One N2 molecule in a-LaAlO₃ (one amorphous cell, at the diffusion path's bottleneck, nearest atom 1.44 Å from its center in the gas-free matrix, minimum penetrant–matrix distance N–O 2.56 Å) was studied in rev-vdW-DF2 on r²SCAN+rVV10 geometries (remark: not checked against measurements; a learned potential made the glass; bonds of the glass change; what the saddle joins is unconfirmed; the barrier is only a lower bound for its path; a lower path may be missing; the top is approximate, as no saddle converged), where its bottleneck energy of the easiest permeation path through the glass, relative to the permeant in vacuum equals 2.67 eV.
Within r²SCAN+rVV10, one H2 molecule in a-Y₂O₃ (at one cell's bottleneck, in a ring of 3 Y and 3 O atoms, centred 1.68 Å from the nearest atom of the undisturbed glass, closest contact H to O 1.62 Å) (remark: not checked against measurements; a learned potential made the glass; bonds of the glass change; for the intact gas, which may also react with the glass; counted from a lower form of the glass; a lower path may be missing) is found to have a bottleneck energy of the easiest permeation path through the glass, relative to the permeant in vacuum of 1.85 eV, a percolation barrier for diffusion through the glass, measured from the deepest site of 1.84 eV and a ZPE correction to the permeation barrier of 0.21 eV.